Relaxed structures from a DFT study of interstitial Fe in Al7BN8 (Cm)

They can include metastable forms and reference structures, such as a clean host or a free molecule. Learned potentials proposed many of the starting structures, and made any amorphous part.

A periodic cell (Al42B6FeN48, charge +2), relaxed in r2SCAN with forces of up to 0.31 eV/Å left:
97
Lattice="9.7657 0 0.0055 4.8829 -9.1373 0.0027 -0.0177 0 -10.5579" pbc="T T T"
Al 4.983 -6.099 -10.522
N 12.87 -6.106 -10.473
Al 9.874 -3.05 -10.54
N 3.129 -0.001 -10.543
N 5.486 -7.652 -9.655
Al 7.352 -7.652 -9.672
Al 12.245 -7.659 -9.664
Al 7.34 -4.557 -9.664
Al 7.361 -1.603 -9.695
Al 2.482 -1.483 -9.659
N 10.362 -7.586 -9.649
Al 2.456 -4.601 -9.634
N 10.347 -4.601 -9.623
N 5.457 -4.544 -9.627
N 5.484 -1.543 -9.637
N 10.369 -1.505 -9.641
N 12.853 -7.899 -7.922
Al 4.936 -7.676 -7.889
Al 9.776 -7.631 -7.924
Al 4.946 -4.584 -7.853
Al 9.761 -4.513 -7.88
N 7.941 -1.867 -7.858
Al 9.859 -1.564 -7.879
Al 4.944 -1.515 -7.873
N 7.902 -7.744 -7.802
N 3.001 -4.63 -7.752
N 7.869 -4.507 -7.797
N 3.044 -1.365 -7.795
Al 7.454 -0.326 -7.108
N 10.472 -9.099 -6.982
N 5.477 -6.131 -7.015
Al 7.324 -6.128 -6.986
N 10.581 -6.002 -6.953
B 7.322 -3.127 -7.023
N 10.415 -3.057 -6.978
Al 2.481 -2.955 -6.951
N 5.679 -3.048 -7.012
N 0.834 -0.028 -7.02
B 2.446 -0.002 -6.999
B 12.095 -5.604 -6.81
Fe 11.677 -7.55 -6.27
N 7.844 -9.117 -5.393
N 12.703 -6.005 -5.4
N 7.836 -3.047 -5.405
Al 4.999 -9.12 -5.283
N 12.83 -9.084 -5.317
Al 4.874 -6.067 -5.292
N 7.953 -6.092 -5.25
Al 4.982 -3.038 -5.251
Al 9.73 -3.022 -5.268
Al 4.838 -0.014 -5.263
Al 9.788 -6.018 -5.189
N 3.103 -3.023 -5.23
N 5.418 -7.574 -4.354
Al 7.32 -7.581 -4.356
N 10.447 -7.6 -4.428
N 5.457 -4.585 -4.356
Al 7.335 -4.589 -4.356
N 5.473 -1.486 -4.36
Al 7.343 -1.498 -4.365
N 10.338 -1.518 -4.363
Al 2.447 -4.463 -4.281
N 10.343 -4.507 -4.325
Al 2.463 -1.528 -4.346
Al 12.341 -7.663 -4.158
Al 9.831 -7.599 -2.585
N 7.92 -7.505 -2.551
Al 4.942 -4.553 -2.565
Al 4.934 -1.538 -2.574
Al 9.825 -1.505 -2.574
Al 4.98 -7.616 -2.537
N 7.897 -4.703 -2.525
Al 9.806 -4.563 -2.549
N 3.027 -4.443 -2.481
N 3.021 -1.658 -2.515
N 7.908 -1.393 -2.543
N 12.832 -7.735 -2.419
N 10.585 -9.13 -1.759
N 5.703 -6.079 -1.726
B 7.324 -6.065 -1.71
N 10.419 -6.089 -1.726
Al 7.368 -3.051 -1.718
B 2.441 -3.039 -1.701
N 5.531 -3.04 -1.712
N 10.58 -3.039 -1.731
N 0.666 -0.004 -1.721
Al 2.502 -0.008 -1.706
B 7.337 -0.033 -1.694
Al 12.258 -6.075 -1.64
N 7.857 -0.053 -0.158
N 7.858 -6.098 -0.135
N 2.97 -3.052 -0.102
Al 9.752 -6.092 -0.009
N 8.019 -3.083 -0.005
Al 4.868 -3.048 0.003
Al 5.014 -0.002 0.002
Al 9.763 -0.012 -0.005

A periodic cell (Al42B6FeN48, charge +2, atomic moments summing to 1.9 μB), relaxed in r2SCAN with forces of up to 0.31 eV/Å left:
97
Lattice="9.7657 0 0.0055 4.8829 -9.1373 0.0027 -0.0177 0 -10.5579" pbc="T T T"
Al 4.849 -3.048 -10.553
Al 4.984 -6.1 -10.524
N 12.869 -6.109 -10.47
Al 9.87 -3.049 -10.539
N 3.125 -0.006 -10.541
Al 4.991 -0.011 -10.548
N 5.502 -7.652 -9.671
Al 12.244 -7.681 -9.705
Al 7.361 -7.65 -9.675
Al 7.338 -4.56 -9.663
Al 7.361 -1.605 -9.698
Al 2.472 -1.482 -9.655
N 10.362 -7.591 -9.643
Al 2.457 -4.596 -9.637
N 10.349 -4.597 -9.618
N 5.454 -4.546 -9.625
N 5.484 -1.547 -9.63
N 10.359 -1.502 -9.639
N 12.899 -8.044 -8.02
Al 4.959 -7.706 -7.911
Al 9.774 -7.65 -7.916
Al 4.947 -4.587 -7.851
Al 9.76 -4.513 -7.881
N 7.936 -1.901 -7.86
Al 9.847 -1.565 -7.876
Al 4.929 -1.525 -7.87
N 7.899 -7.748 -7.8
N 3.005 -4.587 -7.753
N 7.867 -4.525 -7.793
N 3.037 -1.359 -7.795
Al 7.416 -0.387 -7.094
N 10.457 -9.116 -6.975
N 5.455 -6.149 -7.013
Al 7.316 -6.139 -6.981
N 10.609 -6.014 -6.95
N 5.677 -3.058 -7.009
B 7.321 -3.143 -7.028
N 10.411 -3.059 -6.975
N 0.844 -0.038 -7.017
B 2.447 -0.007 -6.997
Al 2.475 -2.929 -6.942
B 12.104 -5.519 -6.791
Fe 11.904 -7.441 -6.435
N 7.846 -9.115 -5.387
N 12.695 -5.954 -5.361
N 7.838 -3.044 -5.408
Al 5.015 -9.111 -5.28
N 12.851 -9.054 -5.34
Al 4.877 -6.065 -5.273
N 7.957 -6.086 -5.252
Al 9.73 -3.025 -5.264
Al 4.844 0 -5.255
Al 9.799 -6.04 -5.17
N 3.105 -3.005 -5.224
Al 4.986 -3.033 -5.247
N 5.438 -7.57 -4.353
N 10.385 -7.612 -4.361
N 5.463 -4.578 -4.351
Al 7.341 -4.586 -4.354
N 5.482 -1.481 -4.36
Al 7.35 -1.496 -4.372
N 10.336 -1.517 -4.362
Al 7.333 -7.575 -4.349
N 10.342 -4.509 -4.321
Al 2.445 -4.433 -4.261
Al 2.462 -1.515 -4.34
Al 12.252 -7.683 -4.158
Al 9.804 -7.596 -2.553
Al 4.944 -4.551 -2.56
Al 4.935 -1.532 -2.574
Al 9.822 -1.504 -2.575
N 7.904 -1.393 -2.555
Al 4.967 -7.615 -2.548
N 7.9 -7.491 -2.527
N 7.896 -4.703 -2.525
Al 9.804 -4.567 -2.543
N 3.028 -4.43 -2.47
N 3.02 -1.65 -2.512
N 12.819 -7.73 -2.437
N 10.577 -9.132 -1.747
N 5.695 -6.079 -1.726
B 7.32 -6.078 -1.711
N 10.417 -6.086 -1.709
Al 7.365 -3.053 -1.722
B 2.44 -3.036 -1.696
N 5.529 -3.035 -1.71
N 10.577 -3.036 -1.729
N 0.657 -0.003 -1.725
Al 2.491 -0.004 -1.701
B 7.329 -0.041 -1.703
Al 12.256 -6.071 -1.644
N 7.853 -0.065 -0.188
N 7.859 -6.095 -0.13
N 2.967 -3.047 -0.1
Al 9.752 -6.09 0.003
N 8.016 -3.086 -0.008
Al 9.757 -0.011 -0.011

A periodic cell (Al42B6FeN48, charge +2, atomic moments summing to 3.7 μB), relaxed in r2SCAN with forces of up to 0.29 eV/Å left:
97
Lattice="9.7657 0 0.0055 4.8829 -9.1373 0.0027 -0.0177 0 -10.5579" pbc="T T T"
N 8.005 -9.134 -10.532
Al 4.979 -6.092 -10.52
Al 9.731 -6.079 -10.542
N 12.86 -6.107 -10.457
N 7.99 -3.08 -10.55
Al 4.84 -3.039 -10.547
Al 9.861 -3.041 -10.529
Al 4.985 -0.004 -10.543
Al 12.241 -7.691 -9.722
N 5.511 -7.643 -9.678
Al 7.363 -7.637 -9.677
Al 7.325 -4.553 -9.655
Al 7.357 -1.594 -9.687
N 10.361 -7.585 -9.624
Al 2.444 -4.584 -9.627
N 10.337 -4.586 -9.602
N 5.44 -4.538 -9.617
Al 2.465 -1.472 -9.648
N 5.48 -1.539 -9.626
N 10.351 -1.491 -9.631
N 12.961 -8.124 -8.055
Al 5.012 -7.711 -7.915
Al 9.74 -7.633 -7.902
Al 9.733 -4.485 -7.866
N 7.929 -1.905 -7.854
Al 4.919 -1.51 -7.87
Al 9.834 -1.546 -7.869
N 7.876 -7.734 -7.79
Al 4.93 -4.571 -7.843
N 7.844 -4.514 -7.786
N 3.031 -1.339 -7.787
N 2.987 -4.552 -7.739
N 10.454 -9.098 -6.978
N 5.438 -6.139 -7.012
Al 7.302 -6.123 -6.969
B 7.309 -3.147 -7.017
N 5.666 -3.042 -7
N 10.399 -3.033 -6.965
Al 7.388 -0.447 -7.014
N 0.841 -0.036 -6.996
B 2.442 -0.002 -6.978
N 10.56 -5.96 -6.937
Al 2.46 -2.898 -6.93
B 12.058 -5.449 -6.758
Fe 12.011 -7.385 -6.672
N 7.849 -9.107 -5.377
N 12.692 -5.948 -5.362
N 7.83 -3.04 -5.395
Al 4.999 -9.116 -5.259
N 12.844 -9.088 -5.293
Al 4.868 -6.052 -5.266
Al 9.725 -3.017 -5.251
Al 9.732 -9.119 -5.243
N 7.945 -6.08 -5.243
Al 9.79 -6.034 -5.162
N 3.098 -2.995 -5.215
Al 4.978 -3.021 -5.236
N 5.426 -7.563 -4.352
N 10.378 -7.599 -4.355
N 5.476 -1.471 -4.35
Al 7.323 -7.568 -4.341
N 5.456 -4.568 -4.344
Al 7.333 -4.58 -4.343
N 10.338 -4.503 -4.31
Al 2.441 -4.425 -4.251
Al 2.46 -1.507 -4.327
Al 7.347 -1.495 -4.338
N 10.34 -1.517 -4.345
Al 12.242 -7.654 -4.198
Al 4.938 -4.545 -2.553
Al 4.928 -1.526 -2.564
Al 9.819 -1.501 -2.563
N 12.806 -7.721 -2.454
Al 4.953 -7.609 -2.548
Al 9.807 -7.589 -2.549
N 7.897 -7.482 -2.52
N 7.889 -4.696 -2.516
Al 9.798 -4.56 -2.532
N 3.022 -4.424 -2.461
N 3.016 -1.642 -2.5
N 7.901 -1.399 -2.534
N 5.534 -9.131 -1.718
Al 7.368 -9.13 -1.692
N 10.571 -9.127 -1.74
N 5.687 -6.074 -1.721
B 7.316 -6.074 -1.708
N 10.412 -6.079 -1.696
Al 7.36 -3.05 -1.705
B 2.434 -3.027 -1.685
N 5.523 -3.03 -1.702
N 10.572 -3.03 -1.716
B 7.323 -0.038 -1.709
Al 12.251 -6.07 -1.642
N 7.848 -0.061 -0.194
N 7.857 -6.085 -0.124
N 2.959 -3.038 -0.09
Al 9.751 -0.003 -0.007

A periodic cell (Al42B6FeN48, charge +4, atomic moments summing to 1.9 μB), relaxed in r2SCAN with forces of up to 0.21 eV/Å left:
97
Lattice="9.7657 0 0.0055 4.8829 -9.1373 0.0027 -0.0177 0 -10.5579" pbc="T T T"
Al 9.699 -0.009 -10.55
Al 4.973 -6.131 -10.549
N 12.864 -6.123 -10.546
N 3.08 -0.008 -10.54
N 8.076 -3.023 -10.427
Al 2.607 -1.607 -9.836
Al 7.194 -1.484 -9.781
Al 2.495 -4.642 -9.677
Al 7.296 -4.598 -9.694
N 5.375 -1.567 -9.681
N 5.468 -7.677 -9.62
Al 7.338 -7.661 -9.633
N 10.326 -7.584 -9.625
Al 12.216 -7.592 -9.65
N 5.443 -4.56 -9.643
N 10.328 -4.544 -9.606
N 10.314 -1.572 -9.567
Fe 9 -2.783 -8.572
N 2.971 -1.794 -8.027
Al 4.914 -7.564 -7.867
Al 4.909 -4.616 -7.871
N 7.991 -4.384 -7.853
Al 4.858 -1.591 -7.889
Al 9.834 -7.69 -7.847
N 12.789 -7.554 -7.803
N 2.984 -4.853 -7.818
Al 9.987 -4.767 -7.793
N 7.751 -1.754 -7.841
Al 1.155 -1.36 -7.795
N 7.922 -7.672 -7.728
N 10.354 -3.028 -7.091
N 10.613 -6.223 -6.96
B 12.243 -6.202 -6.971
N 5.553 -6.069 -7.001
Al 2.556 -3.272 -6.997
N 5.644 -3.089 -7.01
N 5.504 -0.095 -7.027
Al 7.354 -0.008 -6.976
N 5.816 -8.945 -6.911
Al 7.38 -6.005 -6.949
B 7.2 -3.054 -6.89
B 7.279 -8.607 -6.695
N 7.877 -9.035 -5.379
N 12.757 -6.123 -5.413
N 7.814 -3.038 -5.421
Al 9.78 -9.135 -5.267
Al 4.884 -6.09 -5.263
N 3.093 -3.053 -5.291
Al 9.71 -3.025 -5.294
N 7.991 -0.02 -5.272
Al 4.964 -9.105 -5.218
N 8.004 -6.055 -5.238
Al 9.876 -6.126 -5.225
Al 4.974 -3.056 -5.233
Al 12.256 -7.653 -4.358
Al 2.486 -4.565 -4.387
N 5.485 -4.59 -4.354
N 10.364 -4.536 -4.427
Al 2.483 -1.541 -4.396
N 5.461 -1.505 -4.364
Al 7.333 -1.489 -4.357
N 10.371 -1.534 -4.417
N 5.485 -7.58 -4.325
N 10.38 -7.65 -4.341
Al 7.358 -7.513 -4.284
Al 7.349 -4.582 -4.337
Al 4.932 -7.636 -2.555
Al 9.835 -7.607 -2.569
Al 4.958 -4.577 -2.584
Al 9.825 -4.605 -2.644
N 3.04 -4.464 -2.571
N 3.032 -1.657 -2.558
Al 4.947 -1.538 -2.582
Al 9.826 -1.5 -2.636
N 12.785 -7.764 -2.519
N 7.915 -7.474 -2.484
N 7.92 -4.69 -2.495
N 7.913 -1.405 -2.522
N 10.601 -3.056 -1.875
B 2.476 -3.094 -1.844
B 12.196 -9.118 -1.745
N 5.699 -6.105 -1.727
B 7.317 -6.117 -1.709
N 10.415 -6.075 -1.715
Al 12.257 -6.103 -1.721
N 5.565 -3.056 -1.714
Al 7.399 -3.043 -1.72
N 0.638 -0.033 -1.7
Al 2.479 -0.004 -1.728
N 5.691 -0.003 -1.741
N 2.933 -3.133 -0.249
Al 10.052 -3.082 -0.171
N 12.714 -9.134 -0.127
N 7.844 -6.108 -0.104
Al 9.853 -9.113 -0.008
Al 9.729 -6.103 -0.016
Al 4.845 -3.097 -0.05

A periodic cell (Al42B6FeN48, charge +4, atomic moments summing to 3.7 μB), relaxed in r2SCAN with forces of up to 0.24 eV/Å left:
97
Lattice="9.7657 0 0.0055 4.8829 -9.1373 0.0027 -0.0177 0 -10.5579" pbc="T T T"
Al 4.973 -6.136 -10.551
N 8.048 -3.028 -10.481
N 3.074 -0.009 -10.538
Al 9.7 -0.011 -10.542
Al 2.616 -1.612 -9.831
Al 7.177 -1.485 -9.821
Al 12.217 -7.594 -9.653
Al 2.504 -4.644 -9.692
Al 7.294 -4.594 -9.734
N 5.363 -1.568 -9.69
N 5.468 -7.677 -9.618
Al 7.336 -7.661 -9.632
N 10.327 -7.591 -9.627
N 5.446 -4.562 -9.647
N 10.348 -4.569 -9.624
N 10.295 -1.578 -9.54
Fe 8.932 -2.771 -8.513
N 2.983 -1.796 -8.024
Al 9.83 -7.684 -7.851
Al 4.917 -7.566 -7.866
Al 4.908 -4.618 -7.877
N 7.995 -4.361 -7.854
Al 4.863 -1.589 -7.894
N 12.791 -7.546 -7.805
N 2.984 -4.853 -7.822
Al 10.079 -4.75 -7.807
N 7.678 -1.701 -7.843
Al 1.177 -1.372 -7.774
N 7.921 -7.667 -7.73
N 10.426 -3.045 -7.051
Al 12.226 -9.123 -6.968
N 10.616 -6.227 -6.959
B 12.251 -6.203 -6.973
N 5.556 -6.068 -7.003
Al 7.382 -6.002 -6.953
Al 2.576 -3.274 -6.977
N 5.632 -3.091 -7.001
N 5.493 -0.089 -7.028
N 5.819 -8.946 -6.91
B 7.17 -3.04 -6.86
B 7.28 -8.604 -6.693
N 7.877 -9.033 -5.378
N 12.76 -6.12 -5.413
N 7.814 -3.031 -5.426
Al 9.778 -9.133 -5.266
Al 4.886 -6.089 -5.265
N 3.107 -3.051 -5.27
Al 9.727 -3.031 -5.292
N 7.993 -0.014 -5.274
Al 4.965 -9.106 -5.216
N 8.006 -6.054 -5.245
Al 9.878 -6.12 -5.226
Al 4.972 -3.056 -5.219
Al 12.255 -7.65 -4.359
Al 2.484 -4.564 -4.381
N 5.49 -4.593 -4.355
N 10.363 -4.539 -4.413
Al 2.481 -1.541 -4.39
N 5.466 -1.501 -4.365
Al 7.337 -1.479 -4.356
N 10.369 -1.535 -4.41
N 5.486 -7.58 -4.326
N 10.38 -7.647 -4.346
Al 7.358 -7.511 -4.286
Al 7.352 -4.586 -4.339
Al 4.933 -7.641 -2.556
Al 9.836 -7.608 -2.574
Al 4.955 -4.582 -2.585
Al 9.824 -4.607 -2.634
N 3.037 -4.468 -2.568
N 3.031 -1.655 -2.554
Al 4.945 -1.539 -2.585
Al 9.825 -1.505 -2.627
N 12.787 -7.767 -2.522
N 7.915 -7.478 -2.487
N 7.918 -4.699 -2.506
N 7.913 -1.407 -2.53
N 10.598 -3.057 -1.855
B 12.198 -9.12 -1.751
B 2.472 -3.095 -1.836
N 5.7 -6.109 -1.728
B 7.318 -6.119 -1.721
N 10.416 -6.082 -1.716
Al 12.256 -6.108 -1.726
N 5.558 -3.059 -1.726
Al 7.393 -3.05 -1.734
N 0.637 -0.035 -1.693
Al 2.476 -0.005 -1.728
N 5.689 -0.003 -1.744
N 2.94 -3.132 -0.251
Al 10.018 -3.095 -0.152
N 12.715 -9.131 -0.137
N 7.848 -6.115 -0.108
Al 4.845 -3.1 -0.059
Al 9.847 -9.113 -0.012
Al 9.735 -6.109 -0.017
N 12.887 -6.129 0.005

A periodic cell (Al42B6FeN48, atomic moments summing to 2 μB), relaxed in r2SCAN with forces of up to 0.18 eV/Å left:
97
Lattice="9.7657 0 0.0055 4.8829 -9.1373 0.0027 -0.0177 0 -10.5579" pbc="T T T"
Al 9.91 -9.12 -10.538
Al 5.028 -6.108 -10.541
Al 7.394 -4.623 -9.774
Al 7.394 -1.47 -9.773
Al 2.561 -4.588 -9.696
N 10.479 -4.596 -9.727
Al 2.562 -1.505 -9.696
N 10.479 -1.496 -9.727
Al 7.401 -7.662 -9.647
N 5.515 -7.647 -9.635
N 10.398 -7.581 -9.632
Al 12.284 -7.568 -9.645
N 5.51 -4.544 -9.628
N 5.51 -1.545 -9.627
N 8.159 -4.951 -8.127
N 8.159 -1.141 -8.127
Al 9.986 -4.695 -7.958
Al 9.986 -1.396 -7.958
Al 4.968 -7.588 -7.862
Al 9.85 -7.641 -7.859
N 7.946 -7.835 -7.791
N 12.828 -7.396 -7.788
N 3.028 -4.661 -7.819
Al 4.947 -4.58 -7.84
Fe 8.01 -3.046 -7.832
Al 4.948 -1.511 -7.839
N 3.029 -1.432 -7.819
N 10.317 -3.046 -7.067
N 5.764 -9.093 -7.002
B 7.367 -9.121 -6.996
Al 12.294 -9.046 -7.019
Al 7.412 -6.184 -7.023
N 5.569 -6.077 -6.995
N 10.647 -6.134 -6.999
B 12.25 -6.11 -6.994
Al 2.456 -3.047 -6.999
N 5.569 -0.013 -6.994
N 5.547 -3.044 -6.84
B 7.007 -3.046 -6.383
N 12.762 -6.078 -5.399
N 2.996 -0.015 -5.404
Al 5 -9.135 -5.277
Al 4.884 -6.091 -5.282
N 8.003 -6.089 -5.273
Al 9.883 -6.093 -5.274
Al 9.699 -3.046 -5.288
Al 4.884 -0.001 -5.281
N 8.002 -0.003 -5.272
N 3.026 -3.046 -5.245
Al 4.86 -3.045 -5.119
N 7.759 -3.047 -5.086
N 5.502 -7.593 -4.376
Al 7.382 -7.603 -4.391
N 10.385 -7.635 -4.374
Al 12.264 -7.626 -4.389
Al 2.454 -4.553 -4.366
N 10.345 -4.543 -4.381
Al 2.454 -1.54 -4.367
N 10.345 -1.547 -4.38
Al 7.328 -4.679 -4.27
N 5.453 -4.609 -4.32
N 5.453 -1.483 -4.319
Al 7.329 -1.414 -4.269
N 12.812 -7.722 -2.561
Al 4.961 -7.62 -2.6
Al 9.844 -7.608 -2.597
N 7.931 -7.51 -2.563
Al 9.842 -4.59 -2.591
Al 9.843 -1.5 -2.59
N 7.928 -4.734 -2.495
Al 4.939 -4.571 -2.547
N 3.032 -4.44 -2.532
N 3.03 -1.654 -2.533
Al 4.938 -1.519 -2.547
N 7.929 -1.359 -2.494
N 10.603 -3.045 -1.779
N 5.561 -9.125 -1.742
Al 7.397 -9.134 -1.715
N 10.599 -9.125 -1.739
B 12.251 -9.104 -1.731
N 5.717 -6.102 -1.742
B 7.369 -6.128 -1.734
N 10.444 -6.101 -1.74
Al 12.28 -6.097 -1.713
B 2.469 -3.047 -1.749
N 5.568 -3.045 -1.722
Al 7.41 -3.046 -1.734
N 12.77 -9.078 -0.209
N 7.887 -6.153 -0.213
N 3.047 -3.047 -0.166
Al 4.909 -9.133 -0.022
N 8.067 -9.134 -0.001
Al 9.793 -6.096 -0.02
N 12.95 -6.096 0.002
Al 4.927 -3.045 -0.001
N 8.074 -3.046 -0.014
Al 9.962 -3.046 -0.016

A periodic cell (Al42B6FeN48, charge -2), relaxed in r2SCAN with forces of up to 0.16 eV/Å left:
97
Lattice="9.7657 0 0.0055 4.8829 -9.1373 0.0027 -0.0177 0 -10.5579" pbc="T T T"
Al 4.98 -6.131 -10.545
Al 9.739 -6.074 -10.539
Al 9.911 -3.046 -10.5
Al 9.722 -0.033 -10.523
Al 7.322 -4.592 -9.753
Al 7.307 -1.482 -9.773
Al 2.548 -4.604 -9.666
N 5.439 -4.566 -9.662
N 10.478 -4.601 -9.701
Al 2.565 -1.497 -9.667
N 5.423 -1.525 -9.675
N 10.503 -1.5 -9.71
N 5.475 -7.654 -9.629
Al 7.361 -7.643 -9.637
N 10.366 -7.582 -9.63
Al 12.257 -7.606 -9.631
N 8.164 -0.942 -8.266
N 8.102 -5.006 -8.171
Fe 7.915 -2.97 -8.09
Al 4.924 -7.646 -7.855
Al 9.824 -7.601 -7.855
Al 9.858 -4.527 -7.937
Al 9.869 -1.556 -7.948
N 7.916 -7.854 -7.786
N 12.785 -7.353 -7.774
N 3.06 -4.659 -7.806
Al 4.982 -4.579 -7.84
Al 4.997 -1.531 -7.844
N 3.068 -1.43 -7.802
N 10.437 -9.13 -6.997
Al 12.279 -9.033 -7.039
Al 7.39 -6.194 -7.034
N 5.546 -6.115 -6.997
N 10.609 -6.063 -7.021
B 12.22 -6.055 -7.022
Al 2.527 -3.045 -6.957
N 0.861 -0.028 -7.021
B 2.464 -0.032 -7.024
N 10.47 -3.049 -6.929
N 5.569 -3.057 -6.844
B 7.128 -2.994 -6.511
N 12.744 -6.067 -5.382
N 2.984 -0.025 -5.386
Al 4.866 -6.097 -5.288
N 7.993 -6.096 -5.278
Al 9.878 -6.074 -5.29
Al 9.71 -3.046 -5.269
Al 0.118 -0.021 -5.293
Al 4.869 -0.004 -5.291
N 7.998 0 -5.285
N 3.082 -3.048 -5.192
Al 4.916 -3.052 -5.133
N 7.782 -3.054 -5.114
N 5.485 -7.606 -4.378
Al 7.365 -7.607 -4.398
N 10.366 -7.628 -4.385
Al 12.248 -7.625 -4.403
Al 2.45 -4.548 -4.351
Al 2.454 -1.548 -4.35
Al 7.334 -4.665 -4.295
N 5.46 -4.626 -4.318
N 10.34 -4.551 -4.342
N 5.462 -1.476 -4.323
N 10.345 -1.543 -4.342
Al 7.338 -1.435 -4.303
N 12.783 -7.72 -2.575
Al 4.932 -7.635 -2.6
Al 9.815 -7.599 -2.607
N 7.902 -7.513 -2.567
Al 4.926 -4.58 -2.553
Al 9.822 -4.587 -2.563
Al 4.927 -1.519 -2.557
Al 9.823 -1.507 -2.562
N 7.906 -4.738 -2.504
N 3.017 -4.452 -2.513
N 3.017 -1.648 -2.512
N 7.908 -1.364 -2.515
N 10.563 -9.116 -1.757
N 5.522 -9.127 -1.713
Al 7.359 -9.133 -1.702
B 12.221 -9.101 -1.745
N 5.685 -6.113 -1.747
B 7.34 -6.128 -1.73
N 10.408 -6.108 -1.72
Al 12.246 -6.106 -1.701
B 2.445 -3.053 -1.712
N 5.547 -3.049 -1.733
Al 7.392 -3.048 -1.745
N 10.583 -3.048 -1.741
N 12.717 -9.094 -0.253
N 7.845 -6.136 -0.222
N 3.026 -3.054 -0.16
N 8.028 -9.111 0.001
Al 9.88 -9.098 0.004
N 12.909 -6.122 0.007
Al 4.893 -3.051 -0.012
N 8.053 -3.044 -0.038

A periodic cell (Al42B6FeN48, charge -2, atomic moments summing to 1.5 μB), relaxed in r2SCAN with forces of up to 0.18 eV/Å left:
97
Lattice="9.7657 0 0.0055 4.8829 -9.1373 0.0027 -0.0177 0 -10.5579" pbc="T T T"
Al -0.005 -0.023 -10.555
N 3.14 -0.002 -10.554
Al 9.881 -9.099 -10.547
Al 5 -6.127 -10.546
N 12.906 -6.089 -10.548
Al 4.846 -3.046 -10.496
Al 7.364 -4.603 -9.784
Al 7.358 -1.484 -9.795
N 5.497 -4.587 -9.668
N 10.491 -4.586 -9.71
Al 2.587 -4.542 -9.651
Al 2.594 -1.553 -9.651
N 5.492 -1.501 -9.672
N 10.501 -1.508 -9.714
N 5.488 -7.657 -9.633
Al 7.375 -7.663 -9.642
N 10.375 -7.572 -9.632
Al 12.262 -7.57 -9.638
N 8.134 -4.93 -8.155
N 8.153 -1.116 -8.186
Fe 7.899 -3.015 -7.951
Al 4.931 -7.592 -7.857
Al 9.817 -7.641 -7.856
Al 9.941 -4.598 -7.936
Al 4.902 -4.511 -7.874
Al 4.905 -1.586 -7.875
Al 9.951 -1.491 -7.941
N 7.908 -7.801 -7.79
N 12.787 -7.421 -7.781
N 2.99 -4.77 -7.755
N 2.993 -1.321 -7.751
N 5.719 -9.103 -7.009
B 7.334 -9.119 -7.003
Al 12.265 -9.087 -7.039
N 5.534 -6.053 -7.016
Al 7.381 -6.143 -7.041
N 10.595 -6.124 -7.007
B 12.215 -6.112 -7.002
Al 2.543 -3.047 -7.028
N 10.446 -3.047 -6.979
N 5.535 -0.041 -7.018
N 5.556 -3.05 -6.797
B 7.056 -3.025 -6.416
N 7.856 -9.134 -5.38
N 12.738 -6.096 -5.379
Al 4.978 -9.136 -5.289
Al 4.862 -6.079 -5.299
N 7.976 -6.083 -5.279
Al 9.858 -6.093 -5.286
Al 9.716 -3.046 -5.284
Al 4.862 -0.015 -5.3
N 7.979 -0.01 -5.28
N 3.053 -3.046 -5.229
Al 4.879 -3.048 -5.108
N 7.787 -3.049 -5.069
N 5.477 -7.59 -4.38
Al 7.358 -7.595 -4.394
N 10.359 -7.64 -4.381
Al 12.239 -7.636 -4.394
Al 2.444 -4.554 -4.383
N 10.335 -4.558 -4.37
Al 2.445 -1.539 -4.381
N 10.336 -1.533 -4.37
Al 7.322 -4.665 -4.28
N 5.449 -4.619 -4.304
N 5.449 -1.476 -4.306
Al 7.323 -1.429 -4.282
N 12.788 -7.718 -2.563
Al 4.937 -7.628 -2.601
Al 9.82 -7.601 -2.603
N 7.906 -7.512 -2.562
Al 9.819 -4.589 -2.589
N 3.016 -4.454 -2.554
N 3.016 -1.641 -2.553
Al 9.821 -1.504 -2.588
N 7.906 -4.742 -2.497
Al 4.924 -4.569 -2.536
Al 4.924 -1.521 -2.537
N 7.908 -1.353 -2.5
B 2.449 -3.05 -1.771
N 10.575 -3.047 -1.789
N 5.536 -9.13 -1.734
N 10.576 -9.11 -1.746
B 12.234 -9.094 -1.732
N 5.694 -6.115 -1.746
B 7.351 -6.133 -1.732
N 10.42 -6.1 -1.733
Al 12.257 -6.087 -1.703
N 5.538 -3.045 -1.694
Al 7.382 -3.047 -1.743
Al 2.491 -0.008 -1.708
N 3.004 -3.049 -0.267
N 12.755 -9.075 -0.224
N 7.874 -6.154 -0.216
N 8.078 -3.045 -0.051
Al 9.781 -6.072 0.005
Al 9.962 -3.046 0.002
